{"formula": "clean tungsten (110) surface", "case": "reaction [C2H3O2]* + HfCp2Me2 → Me* + [C2H3O2]Hf(C5H5)2Me* (HfCp2Me2 = bis(cyclopentadienyl)dimethylhafnium) at a full inhibitor layer of acetic acid (bound by AcOH → C2H3O2* + ½ H2; 7.4 per nm²), less one molecule per cell,, lateral cell area: 1.48 nm²", "xc": "rev-vdW-DF2//r2SCAN+rVV10", "remark": "not checked against measurements; from a constrained structure, not a true saddle", "apparent barrier (transition state vs. separated reactants) [eV]": 3.74, "surface reaction barrier starting from the adsorbed state [eV]": 4.15}
{"formula": "amorphous Si3N4 with 4.3×10¹⁴ cm⁻² NH2 and 4.3×10¹⁴ cm⁻² NH", "case": "reaction N-[C4H8O]* + HfCp2Me2 → N-Hf(C5H5)2Me* + [C4H8O]Me* (HfCp2Me2 = bis(cyclopentadienyl)dimethylhafnium) at a full inhibitor layer of butanal (bound by butanal → C4H8O*; 0.9 per nm²), lateral cell area: 1.16 nm²", "xc": "ωB97M-V//r2SCAN+rVV10", "remark": "not checked against measurements; a structure isn't fully relaxed; from a constrained structure, not a true saddle; its edge-sharing tetrahedra may be unusually reactive; one patch of a glass that a learned potential made; the slab has a lower form", "apparent barrier (transition state vs. separated reactants) [eV]": 3.79, "surface reaction barrier starting from the adsorbed state [eV]": 4.80}
{"formula": "amorphous Al2O3 surface bearing 7.2 OH groups per nm²", "case": "reaction [C4H10O3P]* + Ru(tmm)(CO)3 → [C4H10O3P]Ru(tmm)(CO)2* + CO (Ru(tmm)(CO)3 = tricarbonyl(trimethylenemethane)ruthenium) at a full inhibitor layer of butylphosphonic acid (bound by BuPO3H2 + OH* → PC4H10O3* + H2O; 5.4 per nm²), less one molecule per cell,, lateral cell area: 1.11 nm²", "xc": "optB88-vdW//r2SCAN+rVV10", "remark": "not checked against measurements; one patch of a glass that a learned potential made; the reference layer relaxed to a lower form; the slab has a lower form", "apparent barrier (transition state vs. separated reactants) [eV]": 0.81, "surface reaction barrier starting from the adsorbed state [eV]": 1.62, "reaction energy before product desorption, relative to the separated reactants [eV]": 0.66, "reaction energy to the fully separated products, referenced to the separated reactants [eV]": 1.02}
{"formula": "clean ruthenium (0001) surface", "case": "reaction Hf(OtBu)4 → C16H35HfO4* + H* (by C-H scission; Hf(OtBu)4 = tetrakis(tert-butoxo)hafnium) at a full inhibitor layer of bis(dimethylamino)dimethylsilane (bound by SiMe2(NMe2)2 → SiC6H17N2* + ½ H2; 1.9 per nm²), less one molecule per cell,, lateral cell area: 1.57 nm²", "xc": "rev-vdW-DF2//r2SCAN+rVV10", "remark": "not checked against measurements", "apparent barrier (transition state vs. separated reactants) [eV]": -0.35, "surface reaction barrier starting from the adsorbed state [eV]": 0.84, "increase in TS energy caused by the inhibitor, relative to the uninhibited surface, each at its best site [eV]": 1.19, "reaction energy before product desorption, relative to the separated reactants [eV]": -1.05}
{"formula": "amorphous SiO2 with a methylated surface, used as a model of SiOCH, having 2.8 Si-CH3 and 1.4 OH per square nanometer", "case": "reaction O-H* + Ru(EtCp)2 → O-Ru(EtCp)* + EtCpH (Ru(EtCp)2 = bis(ethylcyclopentadienyl)ruthenium) at a full inhibitor layer of bis(dimethylamino)dimethylsilane (bound by SiMe2(NMe2)2 + H* → SiC4H12N* + C2H7N; 0.7 per nm²), lateral cell area: 1.45 nm²", "xc": "ωB97M-V//r2SCAN+rVV10", "remark": "not checked against measurements; an unconfirmed saddle; one patch of a glass that a learned potential made; the slab may have a lower form", "apparent barrier (transition state vs. separated reactants) [eV]": 1.93, "surface reaction barrier starting from the adsorbed state [eV]": 2.81, "increase in TS energy caused by the inhibitor, relative to the uninhibited surface, each at its best site [eV]": 0.49}
{"formula": "hydroxylated (-111) surface of monoclinic ZrO2, with 4.5 bridging OH groups per nm²", "case": "reaction O-[C3H9Si]* + MoO2Cl2 → O-MoO2Cl* + [C3H9Si]Cl at a full inhibitor layer of (dimethylamino)trimethylsilane (bound by SiMe3(NMe2) + H* → SiC3H9* + C2H7N; 3.0 per nm²), less one molecule per cell,, lateral cell area: 1.33 nm²", "xc": "ωB97M-V//r2SCAN+rVV10", "remark": "not checked against measurements", "apparent barrier (transition state vs. separated reactants) [eV]": -0.60, "surface reaction barrier starting from the adsorbed state [eV]": 1.34, "reaction energy before product desorption, relative to the separated reactants [eV]": -2.14, "reaction energy to the fully separated products, referenced to the separated reactants [eV]": -1.14}
{"formula": "amorphous HfO2 with 6.7 OH per nm²", "case": "reaction Hf(NMe2)4 → HfC8H24N4(H)* (in which the surface's O-H bond parts, with what it took from the surface in brackets; Hf(NMe2)4 = tetrakis(dimethylamido)hafnium) at a full inhibitor layer of acetylacetone (enol) (bound by Hacac + OH* → C5H7O2* + H2O; 3.3 per nm²), less one molecule per cell,, 1.19 nm² cell", "xc": "ωB97M-V//r2SCAN+rVV10", "remark": "not checked against measurements; from a constrained structure, not a true saddle; one patch of a glass that a learned potential made; the top may be a constrained point on the way into the layer", "apparent barrier (transition state vs. separated reactants) [eV]": -0.45, "increase in TS energy caused by the inhibitor, relative to the uninhibited surface, each at its best site [eV]": 2.19}
{"formula": "bare Mo(110)", "case": "reaction MoO2Cl2 → MoO2Cl* + Cl* at a full inhibitor layer of aniline (bound by aniline → C6H6N* + ½ H2; 2.6 per nm²), 1.54 nm² cell", "xc": "rev-vdW-DF2//r2SCAN+rVV10", "remark": "not checked against measurements; the top may be a constrained point on the way into the layer", "apparent barrier (transition state vs. separated reactants) [eV]": -0.05}
{"formula": "bare TiN(100)", "case": "reaction Ru(EtCp)(dmpd) → Ru(EtCp)* + dmpd* (Ru(EtCp)(dmpd) = (2,4-dimethylpentadienyl)(ethylcyclopentadienyl)ruthenium) at a full inhibitor layer of 3-hexyne (bound by hexyne → C6H9* + ½ H2; 2.8 per nm²), 1.78 nm² cell", "xc": "rev-vdW-DF2//r2SCAN+rVV10", "remark": "not checked against measurements; from a constrained structure, not a true saddle", "apparent barrier (transition state vs. separated reactants) [eV]": 4.75, "surface reaction barrier starting from the adsorbed state [eV]": 5.50, "increase in TS energy caused by the inhibitor, relative to the uninhibited surface, each at its best site [eV]": 4.38}
{"formula": "clean copper (111) surface", "case": "reaction Ru(dmbd)(CO)3 → Ru(dmbd)(CO)2* + CO* (Ru(dmbd)(CO)3 = tricarbonyl(2,3-dimethylbutadiene)ruthenium) at a full inhibitor layer of butylphosphonic acid (bound by BuPO3H2 → PC4H10O3* + ½ H2; 5.4 per nm²), lateral cell area: 1.48 nm²", "xc": "r2SCAN+rVV10", "remark": "not checked against measurements; a surface atom is drawn up, over an unknown barrier; from a constrained structure, not a true saddle; the inhibitors move aside, over an unknown barrier", "apparent barrier (transition state vs. separated reactants) [eV]": 3.76, "surface reaction barrier starting from the adsorbed state [eV]": 4.19}